r2SCAN+rVV10 predicts that the band of the antisymmetric deformation of CH3 bonded to Ga (4 modes per cell) at the reacting site after the step O-SiMe3* + GaMe3 → O-GaMe2* + SiMe4 (earlier: SiMe3(NMe2) binds at O-H and loses NMe2 as HNMe2) on α-cristobalite SiO2(101) surface with 4.9 single silanol groups per nm² (1.6 nm² cell) (remark: such values missed their lab check in r2SCAN+rVV10; the product may have lower forms) has a harmonic frequency ω of the band's lowest-frequency mode of 1440 cm^-1 and a harmonic wavenumber of the highest mode in the band of 1454 cm^-1.